DFT results

restructured clean m-HfO<sub>2</sub>(001) after substituting 2 Cl for each of 5.7 O atoms per nm², lateral cell area of 1.05 nm² / r²SCAN+rVV10 (remark: a rebuilt layer, which a real surface needn't reach) / shift of the vacuum level from the unmodified surface (against the potential deep in the slab): 0.42 eV
SiC [P6<sub>3</sub>mc], (0001) 1SSF(4,2), 6H structure, Zhdanov numbers read going to the Si-terminated face, 2×10²⁰ valence-band holes per cubic centimetre / HSE06 on r²SCAN geometries (remark: not checked against measurements) / fault energy: 1.9 mJ/m²
hydroxylated α-Al2O3(0001), with 15.3 bridging OH per nm², Si atom (in C4H13N2Si; bonded to H and 2 N, and to O of the surface) of the adsorbed product of the step O-H* + SiH(NMe2)3 → O-SiH(NMe2)2* + HNMe2, coverage 0.73 per nm² / PBEsol ΔSCF on r²SCAN+rVV10 geometries (remark: its lab check passed, but had no case like this; the product may have lower forms) / core-level Si 2p3/2 binding energy (from the vacuum level of the adsorbate-free surface, calibrated to one measured line): 105.65 eV
amorphous InGaZnO4, O atom (bonded to 1 In and 2 Ga; 3.17 Å from the defect) at interstitial H (charge +1; as a hydroxyl; nearest metals In at 2.6 Å, In at 2.7 Å, Ga at 3.0 Å, Ga at 3.0 Å and Zn at 3.4 Å) / r2SCAN meta-GGA (remark: such values missed their lab check; a learned potential made the glass) / quadrupole coupling C_Q of ¹⁷O: 6.03 MHz / field-gradient asymmetry η: 0.38
alpha-quartz SiO<sub>2</sub> [P3<sub>2</sub>21], iridium at an interstitial site, total magnetic moment 0 μB for q = +3 and 1 μB for q = +2, metastable configuration at q = +2 / HSE06 hybrid DFT (remark: a lower electronic state was found; an unsure charge correction; such barriers missed their lab check, and real ones can be far lower) / classical capture barrier from the configuration-coordinate curves (hole capture at charge +2): 0.29 eV / Marcus capture barrier (hole capture at charge +2): 0.27 eV
cyclopentadienyl overlayer on TaSi<sub>2</sub>(10-12) (Si-terminated), simulation cell of 1.53 nm² in the surface plane / RPBE//rev-vdW-DF2 (remark: not checked against measurements) / mean formation energy per adsorbate (4.6 per nm², against CH4(g) and H2(g)): 7.39 eV / mean formation energy per adsorbate (5.2 per nm², against CH4(g) and H2(g)): 7.62 eV / mean formation energy per adsorbate (5.9 per nm², against CH4(g) and H2(g)): 7.94 eV
SiHI<sub>3</sub>(a) → SiHI<sub>2</sub>(a) + I(a) on the Si-terminated (111) face of CoSi<sub>2</sub> / rev-vdW-DF2 / Si-I distance in the transition state (breaking bond): 2.79 Å / magnitude of the transition state's imaginary frequency (rigid slab): 57 cm-1 / net Bader charge on the adsorbate in the transition state: -0.10 e / zero-point correction to the forward barrier: -0.03 eV
Σ7 (321)[-111] symmetric tilt grain boundary in bcc W / RPBE (remark: the same calculation in r2SCAN missed its lab check) / grain boundary energy: 2.248 J/m²
gas-phase dissociative ionization e⁻ + As(tBu) → As⁺ + tBu + 2 e⁻ / CCSD(T)//ωB97X-D3(BJ) (remark: not checked against measurements; an atom's spin-orbit lowering may be too small) / thermochemical threshold energy at 0 K: 11.81 eV
gaseous Fe(CO)3(N2), name: tricarbonyl(dinitrogen)iron / ωB97X-D3(BJ) / Fe-C distance (center to ligand): 1.842 Å / Fe-N distance (center to ligand): 1.992 Å / smallest C-Fe-C angle: 97 degrees / largest C-Fe-C angle: 99 degrees / smallest C-Fe-N angle: 110 degrees / largest C-Fe-N angle: 136 degrees
isolated Ga atom on substrate-free 1H-MoSe<sub>2</sub> single layer with a through-thickness Se divacancy, one Se atom missing from each face at the same lateral site / HSE06+rVV10 on r²SCAN+rVV10 geometries (remark: not checked against measurements) / barrier to pass through the sheet from where it lands: 1.78 eV
substrate-free ZrO<sub>2</sub> film 5 cation layers thick, cut parallel to the (101) plane of the tetragonal P42/nmc crystal, orientation given for a 3.6 × 3.6 × 5.2 Å bulk cell, uncapped film at its equilibrium in-plane lattice constants, areas referred to the as-cut film / r²SCAN+rVV10 (remark: not checked against measurements) / effective coordination number in cation layer 1 (counted from the surface, mean of both faces): 6.5 / effective coordination number in cation layer 2 (counted from the surface, mean of both faces): 7.2 / effective coordination number in cation layer 3 (counted from the surface, mean of both faces): 7.0
an isolated pair of neutral P and Cr atoms, lowest electronic state found, relative to the separate atoms / scalar-relativistic Hartree-Fock (remark: not checked against measurements) / interaction energy (1.8 Å apart): 2.764 eV / interaction energy (2 Å apart): 0.836 eV
zinc-blende GaAs [F-43m], Si on Ga's site, charge +1, no free-carrier scattering, 1e20 defects/cm³ / r²SCAN + T-matrix and Boltzmann transport (remark: this method missed its lab check on dopants that give free carriers) / lattice thermal conductivity at 300 K (with only the defect's mass change): 37.6 W/(m K)
amorphous Si<sub>3</sub>N<sub>4</sub> with 4.3×10¹⁴ cm⁻² NH<sub>2</sub> and 4.3×10¹⁴ cm⁻² NH, reaction [C6H5S]* + Mo(CO)6 → [C6H5S]Mo(CO)5* + CO at a full inhibitor layer of benzenethiol (bound by PhSH + NH2* → C6H5S* + NH3; 3.4 per nm²), less one molecule per cell,, A = 1.16 nm², P = 10 Pa / transition-state theory on r²SCAN+rVV10 (remark: not checked against measurements; from a constrained structure, not a true saddle; its edge-sharing tetrahedra may be unusually reactive; one patch of a glass that a learned potential made; the slab has a lower form; with estimated vibrations) / log10 of the prefactor of the reaction from the adsorbed state in s⁻¹ (250 °C): 11.8 / log10 of the rate constant of the reaction from the adsorbed state in s⁻¹ (250 °C): -9.4
bare Mo(110), MoCl5 adsorbed on a full inhibitor layer of acetylacetone (enol) (bound by Hacac → C5H7O2* + ½ H2; 3.3 per nm²), less one molecule per cell,, 1.54 nm² cell / rev-vdW-DF2//r²SCAN+rVV10 (remark: not checked against measurements) / molecular adsorption energy (negative if bound): -2.92 eV